Computed values

| Compound | Symmetry | Case | Method | Remark | LTC at 300 K with the defect modelled as massless and altering only the interatomic force constants [W m⁻¹ K⁻¹] |
|---|---|---|---|---|---|
| 4H-SiC | P63mc | interstitial Ti, 4H polytype, charge +2, 2 unpaired electrons, no free-carrier scattering, 1e20 defects/cm³, averaged over directions | PBEsol (partly with r2SCAN force constants) + T-matrix and Boltzmann transport | the same calculation in r2SCAN missed its lab check on dopants that give free carriers; the defect's scattering is probably a little low; leaves out scattering by the defect's spin or reorientation; from a small supercell, whose images affect the defect strongly; the force constants are rough | 266 |